Computed values

crystal & space group & method & calculated electronic band gap [eV] \\
\hline
KNaCaSn & P4/nmm, No. 129 & r²SCANh & 1.5 \\
RbGaS$_{2}$ & C2/c, No. 15 & DD-r²SCANH with spin-orbit coupling & 5.4 \\